MeCp adsorbed on Ru(0001) by rev-vdW-DF2 (remark: this method missed its lab check) → reaction energy of formation from gaseous CH4 and gaseous H2 4.00 eV
acac adsorbed on Mo(110), acac: acetylacetonate by rev-vdW-DF2 (remark: this method missed its lab check) → ΔE_form with CH4, H2O and H2 gases as the energy reference 2.21 eV
CH3N/HfSi(210) (Si termination, lattice parameters b < c < a) by optB88-vdW//rev-vdW-DF2 (remark: the same calculation in rev-vdW-DF2 missed its lab check) → ΔE_form with CH4, NH3 and H2 gases as the energy reference -0.34 eV
F on O's site in amorphous In-Zn oxide (In:Zn = 1:3), at an O site originally bonded to Zn at 1.95 Å, Zn at 2.00 Å, Zn at 2.03 Å, In at 2.05 Å, Fermi level at the conduction band minimum, against ½F2 and ½O2 by DFT-HSE06 (remark: a learned potential made the glass; not checked against measurements; one site in one model) → formation energy in charge state +1 -0.80 eV
Rh(CH2CHCH2) adsorbed on Rh(111) precovered with 11.9 O per nm², 1.01 nm² cell by r²SCAN+rVV10//rev-vdW-DF2 (remark: the same calculation in rev-vdW-DF2 missed its lab check on clean surfaces; the layer rearranges into a higher form than its reference, and a lower one may exist; the slab's lower magnetic state isn't used) → E_form (ref. Rh(s), CH4(g), H2(g)) 3.42 eV, shift in adsorption energy vs. the clean surface (positive if weaker) 0.11 eV
single F-for-O substitution in a low-density model of amorphous InGaZnO4 at 5.24 g/cm³, in place of an O atom that was bonded to Zn at 1.86 and 1.89 Å and In at 2.05 Å, Fermi level at the bottom of the conduction band, with 1/2 F2 and 1/2 O2 as references by HISS (remark: a learned potential made the glass; not checked against measurements; one site in one model) → formation energy in charge state +1 -0.51 eV
atomic H adsorbed on Ir(111) precovered with 3.1 acac per nm², 1.61 nm² cell, acac: acetylacetonate by RPBE//rev-vdW-DF2 (remark: the same calculation in rev-vdW-DF2 missed its lab check on clean surfaces; the layer rearranges into a lower form than its reference; the search may have missed a lower arrangement of the layer) → energy of formation from H2(g) -0.11 eV